Compound; Space group; Method; Occupation n_2p per F atom; Mean energy of the filled fluorine 2p states measured from the valence band edge [eV]
hexagonal Dy₂OSeF₂; P6₃/m, no. 176; r2SCAN; 5.6; -5.75